CsNaS in #129 was studied in r²SCAN+rVV10 and r²SCAN, where its electron polaron coupling constant α equals 3.09, its polaron binding energy for electrons equals 84 meV, its polaronic electron mass equals 1.4 m_0, its Fröhlich coupling constant α for holes equals 4.69, its h⁺ polaron binding energy equals 131 meV and its hole effective mass including the polaron correction equals 6.9 m_0. Ag4Bi3InS8 in #166 was studied in r²SCAN + spin-orbit coupling (remark: The undoped crystal's own electrons and holes change the coefficient by 10 μV/K or more up to 10²⁰ per cm³ at 300 K, up to 10²¹ at 600 K and up to 10²¹ at 900 K, and the second set's often at heavier doping and lower temperature too. Those values hang on the overlap, and on giving electrons and holes the same relaxation time. r2SCAN can close a real gap. HSE06 gives these bands a gap of 0.06 eV), where its relaxation-time-normalized electrical conductivity of the undoped crystal at 300 K equals 13 ×10¹⁸ per Ω m s, its relaxation-time-normalized electrical conductivity of the undoped crystal at 600 K equals 15 ×10¹⁸ per Ω m s and its relaxation-time-normalized electrical conductivity of the undoped crystal at 900 K equals 19 ×10¹⁸ per Ω m s. Within r²SCAN, Sr3CdIrO6 in R-3c is found to have a F_vib(50 K) of 50 meV/atom, a F_vib(100 K) of 48 meV/atom, a F_vib(200 K) of 35 meV/atom, a F_vib(298 K) of 14 meV/atom, a F_vib(600 K) of -91 meV/atom and a F_vib(1000 K) of -288 meV/atom. Within r²SCAN, InGeF7 in P21 (at 600 K) is found to have a grain-interior phonon thermal conductivity parallel to a at 100 nm grain size of 1.3 W m⁻¹ K⁻¹, a κL along b in a single 100 nm grain of 1.7 W m⁻¹ K⁻¹ and an intragrain lattice thermal conductivity along c for a grain size of 100 nm of 1.1 W m⁻¹ K⁻¹. Within r²SCAN+rVV10, Ba3Sb2S7 in C2/c (at 300 K) is found to have a cubic anharmonicity of the forces at classical thermal amplitudes as a percentage of the harmonic term of 21, a percentage of the inverse lifetime of heat-carrying phonons due to four-phonon collisions of 5 and a percentage of lattice thermal conductivity from wave-like tunnelling of 17. CuC2S2O6F6 in #2 was studied in r²SCAN+rVV10, where its C–F nearest-neighbor distance equals 1.33 Å, its S–O nearest-neighbor distance equals 1.44 Å and its Cu–O nearest-neighbor distance equals 1.96 Å. Co2FeAl in P4/mmm was studied in r²SCAN, where its percent a-axis strain at 1% volumetric strain equals 0.33 and its Δc/c0 in percent at a ΔV/V0 of 1% equals 0.35. Within r²SCAN+rVV10, Sn(IO3)4 in #2 (evaluated at temperature T = 300 K) is found to have an upper cut-off frequency enclosing 50% of the integrated spectral thermal conductivity κ(ω) for 100 nm grains of 52 cm-1 and an upper cut-off frequency enclosing 90% of the integrated spectral thermal conductivity κ(ω) for 100 nm grains of 298 cm-1. Zn2GaO2N in Cmc21 was studied in r²SCAN, where its rms vibrational amplitude of Zn in the a direction at 298 K equals 0.078 Å, its rms vibrational amplitude of Zn in the b direction at 298 K equals 0.079 Å, its u_rms of Zn along c at 298 K equals 0.082 Å, its rms vibrational amplitude of Ga in the a direction at 298 K equals 0.070 Å, its rms vibrational amplitude of Ga in the b direction at 298 K equals 0.067 Å and its u_rms of Ga along c at 298 K equals 0.066 Å. Mg2Si2AsP3 in #5 was studied in r²SCAN, where its n (E ∥ b) equals 2.800, its refractive index for light polarized at θ = 31° from z and φ = 180° from x equals 2.804 and its refractive index for light polarized at θ = 59° from z and φ = 0° from x equals 2.862. HgBeS2 in #33 was studied in r²SCAN, where its rms vibrational amplitude of S in the a direction at 298 K equals 0.095 Å, its rms vibrational amplitude of S in the b direction at 298 K equals 0.092 Å and its u_rms of S along c at 298 K equals 0.091 Å. Within r²SCAN+rVV10, ZnIn2Te2Se2 in #5 (remark: without LO-TO splitting) is found to have a highest-frequency Γ mode without LO–TO splitting of 201 cm-1. RbFeCr2O8 in #62 was studied in r²SCAN+U (remark: without LO-TO splitting), where its highest-frequency Γ mode without LO–TO splitting equals 1059 cm-1. N-type conduction in Ba3GeO5 in #140 was studied in HSE06 + spin-orbit coupling, where its Seebeck coefficient α for a doping density of 1e+18/cm³ at 900 K equals -587 μV K⁻¹, its Seebeck coefficient α for a doping density of 1e+19/cm³ at 900 K equals -393 μV K⁻¹, its Seebeck coefficient α for a doping density of 1e+20/cm³ at 900 K equals -224 μV K⁻¹ and its Seebeck coefficient α for a doping density of 1e+21/cm³ at 900 K equals -119 μV K⁻¹. N-type conduction in Mg2CdO3 in #9 was studied in r²SCAN + spin-orbit coupling, where its Seebeck coefficient α for a doping density of 1e+18/cm³ at 600 K equals -437 μV K⁻¹, its Seebeck coefficient α for a doping density of 1e+19/cm³ at 600 K equals -245 μV K⁻¹ and its Seebeck coefficient α for a doping density of 1e+20/cm³ at 600 K equals -89 μV K⁻¹. BaSrMgAsP in #36 was studied in HSE06 + spin-orbit coupling, where its intrinsic thermopower at 900 K equals -342 μV K⁻¹.